crystal	symmetry	case	method	remark	result
Ti7Cd3C4	R-3m	-	r2SCAN meta-GGA	-	phonon-limited resistivity at 300 K 30.5 μΩ cm
IrP2	Fdd2	wavelength: 630, thickness: 600, diameter: 10, bias: 0.5, gap: HSE06, bands: semilocal, shift: -0.037	a photodiode's simulation (drift-diffusion from r²SCAN and HSE06, with an input set by hand)	with an input set by hand	photodiode bandwidth 19.76 GHz; quantum efficiency at 630 nm 71 %; bandwidth-efficiency product 14.05 GHz; saturation current density 4878.5 A/cm²
TiV2O6	P2_1	-	HSE06, on the structure from r²SCAN+U	-	electronic permittivity 6.90
CrTaO4	P2/c	-	HSE06, on the structure from r²SCAN+U	-	electronic permittivity 4.98
Ba4Ni3O9	P321	-	r²SCANh	-	calculated band gap 2.30 eV
ScTaOs2	Fm-3m	-	r2SCAN meta-GGA	-	magnetic moment 0.00 μB per atom
Ba2Re6S11	R-3c	gap: G0W0, wavelength: 193, period: 100, width: 30, height: 150	Meep, on r²SCAN with the gap of G0W0 from r²SCAN	-	wire-grid extinction ratio at 193 nm 28.6 dB; wire-grid transmittance at 193 nm 28 %
TiCrTc2	Fm-3m	-	r2SCAN meta-GGA	-	width of the hyperbolic range of photon energy 0.00 eV; chroma C* 3; lightness L* 84; redness a* -1; yellowness b* 2; least plasma energy over polarisations 3.03 eV
Ta2OsIr3Zn2	P4_2/nnm	-	r2SCAN meta-GGA	-	volume 14.8 Å³ per atom
Hf2Ni2AlAs	I-42d	-	r2SCAN meta-GGA	-	density 9.56 g/cm³; energy above competing phases 56 meV/atom; cohesive energy 5.51 eV/atom
Sr2PdO3	Immm	-	r²SCAN with independent particles and HSE06's gap	-	spread of the onset of absorption between polarisations 0.26 eV; electronic permittivity by independent particles 4.59; limiting solar efficiency of a film 500 nm thick 1.9 %; absorption coefficient at 589 nm 0.00 per μm
MnNi4Be3	P4/mmm	(104) face	r2SCAN meta-GGA	-	work function 5.06 eV
Zn5Te4Se	P3m1	-	HSE06+D3	-	magnetic moment 0.00 μB per atom
LiCo4GaO8	F-43m	temperature: 300	r²SCAN+U	-	lattice thermal conductivity along c at 300 K by the Boltzmann equation in r2SCAN+U 79.58 W/(m K)
BiAuTe2	R3m	-	DFT (PBEsol)	-	bulk modulus 48 GPa
La6AuIn2	P-62m	-	DFT (PBEsol)	-	density 7.69 g/cm³; energy above competing phases 28 meV/atom; states at Fermi level 1.19 per eV per atom